transition-state theory on HSE06-D3(BJ)//r²SCAN+rVV10 gives the reaction O-[C3H9Si]* + Hf(NMe2)4 → O-Hf(NMe2)3* + [C3H9Si]NMe2 (Hf(NMe2)4 = tetrakis(dimethylamido)hafnium) at a full inhibitor layer of (dimethylamino)trimethylsilane (bound by SiMe3(NMe2) + H* → SiC3H9* + C2H7N; 3.9 per nm²) on a-Ta2O5 slab with 4.7 surface OH per nm² (1.27 nm² cell, gas at 10 Pa) (remark: not checked against measurements; from a constrained structure, not a true saddle; one patch of a glass that a learned potential made; the slab has a lower form; with estimated vibrations) an Arrhenius activation energy of the surface reaction starting from the adsorbed state at 250 °C of 3.51 eV, a log10(k/s⁻¹) from the adsorbed state at 250 °C of -25.4 and a base-10 logarithm of the reactive sticking coefficient, 250 °C of -38.2.
PBE0-D3(BJ) gives gaseous In(OMe)3 a dipole moment of 0.05 D, an orbital energy of the HOMO of -7.66 eV, a calculated ε_LUMO − ε_HOMO of 5.77 eV, a zero point energy of 323.7 kJ mol⁻¹, a S°(298 K) of 454 J/(mol K) and a harmonic frequency of the mode with the highest IR intensity of 1103 cm^-1.
r²SCAN predicts that the fluorite CoSi2 Σ11 (113)[1-10] symmetric tilt boundary with Ru replacing Co (1.07 solute atoms per nm²) (remark: not checked against measurements) has an E_seg at the most stable site vs. the same site type in bulk CoSi2 (negative if bound) of -1.47 eV.
r²SCAN + T-matrix and Boltzmann transport gives C on Si's site in beta-Si3N4 (P63/m) (neutral, 1e20 defects/cm³, averaged over directions) (remark: this method missed its lab check; this method makes the pure crystal's conductivity far too high) a lattice thermal conductivity κL at 300 K for a boundary mean free path of 20 nm of 21.5 W m-1 K-1, a lattice thermal conductivity κL at 300 K for a boundary mean free path of 100 nm of 51.2 W m-1 K-1 and a lattice thermal conductivity κL at 300 K for a boundary mean free path of 1000 nm of 107 W m-1 K-1.
r²SCAN+rVV10 predicts that wurtzite AlN with Zr on 6.25% of the cation sites and compensating vacancies on 2.08% of the cation sites ((0001) film at +3% biaxial strain, one quasi-random Al44Zr3N48 cell, single domain) has an electronic (clamped-ion) part of the piezoelectric coefficient e33 of -0.24 C/m², an internal-strain part of the piezoelectric stress constant e33 of 3.00 C/m² and a frozen-ion elastic constant C33 of 390 GPa.
rev-vdW-DF2 gives the bond scission of adsorbed BHBr2 that gives BBr2* and H* on tungsten (110) (remark: not checked against measurements) a ΔE of reaction with adsorbates at infinite separation of 0.13 eV.
ωB97M(2)//PBE0-D3(BJ) predicts that the gas-phase reaction Al(iPr-amd)(C2H5)2 → AlH(iPr-amd)(C2H5) + C2H4 (iPr-amd: N,N'-diisopropylacetamidinate) (remark: the same calculation in ωB97M-V missed its lab check on main-group barriers) has an Eyring activation enthalpy at 298 K (single step) of 217.1 kJ mol⁻¹.
r²SCAN+rVV10 with PBEsol's Born charges and ε∞ predicts that anatase TiO2 with 2 Ga for Ti and 2 interstitial H in 8 formula units (lowest arrangement found, stress-free, space group P21, the ideal anatase cell's axes a ≤ b, single domain at 0 K and fixed strain) (remark: this method missed its lab check) has a b-axis relative permittivity between −1 and +1 MV/cm of 44.2, an induced polarization along b at 1 MV/cm (stiffer sense) of 3.76 μC cm⁻², a dielectric energy density at 1 MV/cm applied in the less easily polarised sense of the b axis of 1.85 J/cm³, an induced polarisation along the b axis at 1 MV/cm (softer polarity) of 3.88 μC cm⁻² and an energy storage density at 1 MV/cm along b, in the softer direction of 1.94 J/cm³.
transition-state theory on RPBE with r²SCAN+rVV10's prefactor gives a single Zr adatom on Mo(110) (remark: the same calculation in r2SCAN+rVV10 missed its lab check on barriers) a per-path rate constant for hopping in the lowest-barrier direction at 25 °C of 4.3e+07 s⁻¹, a per-path rate constant for hopping in the lowest-barrier direction at 100 °C of 3.6e+08 s⁻¹, a per-path rate constant for hopping in the lowest-barrier direction at 250 °C of 4.1e+09 s⁻¹ and a per-path rate constant for hopping in the lowest-barrier direction at 400 °C of 1.6e+10 s⁻¹.
rev-vdW-DF2//r²SCAN+rVV10 predicts that the reaction OH(surface) + 1/2 Cl2(g) → Cl(surface) + 1/2 O2(g) + 1/2 H2(g) on hydroxylated monoclinic HfO2(001), with 7.6 bridging OH per nm², after replacing 3.8 OH per nm² by Cl (1.05 nm² cell) (remark: not checked against measurements) has a mean ΔE_rxn from zero up to this coverage of 1.57 eV.
harmonic transition-state theory on RPBE//rev-vdW-DF2 gives the bond scission of adsorbed CFO that gives CO* and F* on rhodium (211) (remark: the saddle is mainly another motion than the bond's breaking) a log10(k1/s⁻¹), forward step, T = 200 °C of 10.3, a log10(k1/s⁻¹), forward step, T = 300 °C of 10.8, a log10(k1/s⁻¹), forward step, T = 400 °C of 11.2 and a 300 °C reverse rate constant per site at unit coverages, log10(k/s⁻¹) of -0.1.
r²SCAN+rVV10//rev-vdW-DF2 predicts that the elementary step hfac* + NH3* → H(hfac)* + NH2* over Ir(211) (Hhfac: hexafluoroacetylacetone (enol), hfac: hexafluoroacetylacetonate) (remark: not checked against measurements) has a ΔE of reaction with adsorbates at infinite separation of -0.30 eV.
CCSD(T)//PBE0-D3(BJ) predicts that the gas-phase reaction CoF2 + SiH4 → CoHF + SiH3F (remark: not checked against measurements; the program warned about an electronic state; oxidative addition wasn't searched) has an apparent enthalpy barrier of the single step at 298 K, relative to infinitely separated reactants of -3.7 kJ mol⁻¹.
B2GP-PLYP-D3(BJ)//ωB97X-D3(BJ) gives the gas-phase dissociative electron attachment e⁻ + SiMe2(CF3) → SiMe2⁻ + CF3 (remark: not checked against measurements) a thermodynamic threshold energy at 0 K of 2.28 eV.
r²SCAN predicts that a Zn atom (bonded to 4 O; 3.05 Å from the defect) at interstitial H (charge +1; as a hydroxyl; nearest metals Zn at 2.2 Å, Zn at 2.5 Å, Zn at 2.5 Å, In at 2.7 Å and Zn at 3.1 Å) in amorphous In-Ga-Zn oxide (In:Ga:Zn = 1:1:2) (remark: not checked against measurements; a learned potential made the glass; without the cell's charged background, about 0.2 eV higher per unit of positive charge; with the core hole its sign may differ) has a Zn 1s binding energy shift without final-state effects, relative to the Zn average in the defect-free film of -0.47 eV and a ΔEB(Zn 1s, initial state) with respect to the same site in the defect-free cell of 0.13 eV.
scalar-relativistic r²SCAN predicts that an isolated system of one neutral phosphorus atom and one neutral tungsten atom (lowest electronic state found, positive if the W end is positive) has a dipole moment at R = 1.2 Å of 0.96 D, a dipole moment at R = 1.3 Å of -0.80 D, a dipole moment at R = 1.4 Å of -0.04 D, a dipole moment at R = 1.5 Å of 0.93 D, a dipole moment at R = 1.6 Å of 1.66 D and a dipole moment at R = 1.8 Å of 2.71 D.